DFT results

CaLa3Al8 (R3m) | DFT-r2SCAN | reflectance at 450 nm 60 % | reflectance at 550 nm 63 % | reflectance at 633 nm 61 % | reflectance at 650 nm 62 %